Simulation summary

Q: What does ωB97X-D3(BJ) give for gaseous YH(vinyl)2⁺ (doublet, rearranged, cation of: hydridodivinylyttrium)?
A: The closest Y-H distance is 1.916 Å.